Calculated properties

PET-OMAD-S+D3(BJ) (machine-learned potential) gives Ga₃InSSe₃ (#156) (-1% biaxial strain parallel to (0001)) an energy difference ΔE with respect to the unstrained lattice of 1.680 meV per atom and an average in-plane normal stress (+ tensile, − compressive) of -1.175 GPa.

rSCAN gives CrN₅Ti₂Zr₂ (#71) a net magnetic moment μ of 0.29 μ_B/atom.

r2SCANh gives MgMnTe₂ (#115) (+1.2% uniaxial strain parallel to [001]) a net magnetic moment μ of 0.00 μ_B/atom.

revPBE predicts that C₂HgMgO₆ (#148) (remark: doubtful) has a directional harmonic mean hole mass ⟨1/mh*⟩⁻¹ of 2.646 m_e.

PBEsol predicts that Co₃Fe₂Ni₃ (#99) (ε_biax = +3% in the (001) plane, all other strains zero) has a DOS within ~0.2 eV of EF of 0.808 states/eV per atom, a spin polarization near the Fermi level of -58.50 %, a largest local spin magnetic moment μ_spin of 2.758 μ_B, an energy difference ΔE with respect to the unstrained lattice of 26.67 meV per atom and an average in-plane normal stress (+ tensile, − compressive) of 12.80 GPa.

PBEsol gives CoIrNbNi (#47) a formation energy per atom of -0.38 eV atom⁻¹.

PET-MAD-S 1.6 (machine-learned potential) predicts that Pb3Sn2ZnSe6 (P4mm) (remark: without LO-TO splitting) has a highest-frequency Γ mode without LO–TO splitting of 208 1/cm.

PBE0 predicts that Mg₂PbTe₄Zn (#160) has a computed minimum direct energy gap of 2.799 eV.

LDA predicts that HfO₈Ti₂Zr (#47) (remark: doubtful: it includes the strain energy of another functional's geometry) has a formation energy per atom of -3.57 eV atom⁻¹.

LDA predicts that ordered Ti₀.₈Zr₀.₂N (#166) (at p = 6 GPa) has a computed bandgap of 0.00 eV.

LDA (VWN) gives cubic MoO₆Sr₂Zn (remark: doubtful) a directional harmonic mean hole mass ⟨1/mh*⟩⁻¹ of 0.711 m_e.

PET-MAD-S 1.6 (machine-learned potential) gives CNNbTa (#156) a formation energy per atom of -1.00 eV atom⁻¹.